Simulation summary

Crystal & Space group & Case & Theory & Remark & Result \\
\hline
Sc$_5$GeSe$_3$S$_2$ & Cm, No. 8 & - & PBEsol & - & longitudinal speed of sound in a polycrystal 5.744 km/s; transverse speed of sound in a polycrystal 3.428 km/s; elastic Debye temperature 413.7 K \\
Sc$_4$RhInGa$_2$ & R-3m, No. 166 & - & HSE06 & doubtful: it includes the strain energy of another functional's geometry & formation energy -0.72 eV/atom \\
LaRuIrP$_2$ & P4/nmm, No. 129 & (100) slab, 8.4 Å thick & vdW-DF-C09 & - & work function 3.79 eV \\
europium hafnate pyrochlore & - & O-site N (next to 4 Eu), 1-in-28 replacement & PBEsol & - & lattice constant a 10.52 Å; mean distance from the doped site to its 4 nearest neighbours 2.278 Å; change in volume per atom 0.019 % \\
Pt2Ni2Cu3Ru & I4mm & - & r2SCAN & doubtful & volume 12.7 Å³/atom \\
MgCuAs & P3m1, No. 156 & (11-20) slab, 4.1 Å thick & HSE03 & - & ionization potential 4.97 eV \\
rhombohedral KNbO3 & R3m & Sc substituting for Nb, 1 in 7 & PBEsol & doubtful & net spin moment of the cell 1.999 μB \\
Mn7Fe9 & Pm-3m & Mo substituting for Fe (next to 8 Fe), 1 in 18 & MS-B86bl & doubtful: it includes the strain energy of another functional's geometry & substitution energy -0.20 eV \\